SG4 gives trigonal Ti$_4$Nb$_5$ in P$\bar{3}$m1, #164 a density of states within about 0.2 eV of the Fermi energy of 1.890 states/eV per atom.
GGA-PBEsol predicts that tetragonal IrPt$_8$ in I4/mmm, #139 has a density of states within about 0.2 eV of the Fermi energy of 1.759 states/eV per atom.
optB86b-vdW predicts that tetragonal Ta$_2$Mn$_3$Al in P4/mmm, #123 (-3.6% (110) biaxial strain, out-of-plane dimension fixed) has a density of states within about 0.2 eV of the Fermi energy of 0.884 states/eV per atom, a spin polarisation in the vicinity of the Fermi level of -62.86 %, a highest spin moment of any atom of 0.739 μ_B, a strain energy of 60.84 meV per atom and a ⟨σ$_∥$⟩ (tension positive) of -21.79 GPa.
GGA-PBEsol predicts that tetragonal MgSc$_2$Fe in P4/mmm, #123 has a density of states within about 0.2 eV of the Fermi energy of 0.468 states/eV per atom.
HSE06 gives orthorhombic Ru$_2$Ni$_3$Al$_3$Si$_2$ in Amm2, #38 a density of states within about 0.2 eV of the Fermi energy of 0.186 states/eV per atom.
TM gives Zr3S3Se2Te in P3m1 (+0.8% biaxial strain in the (0001) plane) a density of states within about 0.2 eV of the Fermi energy of 0.207 states/eV per atom.
GGA-PBEsol predicts that rhombohedral Sn$_2$Cd$_3$S$_2$Se$_3$ in R3m, #160 has a density of states within about 0.2 eV of the Fermi energy of 0.086 states/eV per atom.
r²SCAN predicts that Rb2Sc2Bi2S in I4/mmm has a density of states within about 0.2 eV of the Fermi energy of 0.196 states/eV per atom.
r²SCAN gives tetragonal Hf$_3$Mn$_2$Ag in P4/mmm, #123 (external pressure of 5 GPa) a density of states within about 0.2 eV of the Fermi energy of 0.610 states/eV per atom.
v2-sregTM predicts that Ir3Se2Te4 in C2/m (-1.5% uniaxial strain along [100]) has a density of states within about 0.2 eV of the Fermi energy of 0.184 states/eV per atom.
GGA-PBEsol gives InBiS2 in C2/m a density of states within about 0.2 eV of the Fermi energy of 0.144 states/eV per atom.
r²SCAN predicts that Ba3Ga4Sn2 in C2/m has a density of states within about 0.2 eV of the Fermi energy of 0.377 states/eV per atom.
GGA-PBEsol predicts that rhombohedral GeSn$_8$C in R3m, #160 (external pressure of 1.5 GPa) has a density of states within about 0.2 eV of the Fermi energy of 0.228 states/eV per atom.
LDA predicts that trigonal ordered In$_{0.5}$Ga$_{0.5}$Bi in P3m1, #156 has a density of states within about 0.2 eV of the Fermi energy of 0.091 states/eV per atom.
GGA-PBEsol gives Ru4Cu in I4/m (+5.4% shear strain between [100] and [001]) a density of states within about 0.2 eV of the Fermi energy of 1.209 states/eV per atom, a strain energy of 21.33 meV per atom and a tangential stress of 9.589 GPa.
r²SCAN gives ZrNi2Sb in P63/mmc a density of states within about 0.2 eV of the Fermi energy of 0.713 states/eV per atom, a shear modulus (VRH average) of 68.73 GPa, an E$_{Hill}$ of 180.2 GPa, an elastic modulus C$_{11}$ of 266.1 GPa, an elastic modulus C$_{12}$ of 142.8 GPa and an elastic modulus C$_{13}$ of 104.6 GPa.
SOGGA predicts that monoclinic Ti$_3$V$_2$N$_4$ in C2/m, #12 (external pressure of 8 GPa) has a density of states within about 0.2 eV of the Fermi energy of 0.280 states/eV per atom.
WC gives VIrRhCo in Pmmm (at 2 GPa) a density of states within about 0.2 eV of the Fermi energy of 0.621 states/eV per atom and a mean Fermi speed of 4.099 10⁵ m/s.
MVS predicts that orthorhombic Fe$_5$Sn in Cmmm, #65 has a density of states within about 0.2 eV of the Fermi energy of 0.700 states/eV per atom, a spin polarisation in the vicinity of the Fermi level of -59.80 % and a highest spin moment of any atom of 2.871 μ_B.
LDA gives orthorhombic SrCu$_2$O$_3$ in Cmmm, #65 (+3% [001] uniaxial strain, lateral dimensions fixed) a density of states within about 0.2 eV of the Fermi energy of 0.307 states/eV per atom.
r²SCAN predicts that Hf2Ni3Cu3 in R32 has a density of states within about 0.2 eV of the Fermi energy of 0.427 states/eV per atom.
r²SCAN gives tetragonal FeCo$_2$PtN in P4/mmm, #123 (external pressure of 12 GPa) a density of states within about 0.2 eV of the Fermi energy of 0.509 states/eV per atom, a spin polarisation in the vicinity of the Fermi level of -66.13 % and a highest spin moment of any atom of 2.883 μ_B.
LDA gives TaVSi2As2 in P4mm (+3.6% biaxial strain in the (110) plane) a density of states within about 0.2 eV of the Fermi energy of 0.264 states/eV per atom, a strain energy of 45.22 meV per atom and a ⟨σ$_∥$⟩ (tension positive) of 12.64 GPa.
r²SCAN predicts that Sc4TiCd5 in P4/mmm (+1% biaxial strain in the (110) plane) has a density of states within about 0.2 eV of the Fermi energy of 0.786 states/eV per atom, a spin polarisation in the vicinity of the Fermi level of 2.03 % and a highest spin moment of any atom of 1.154 μ_B.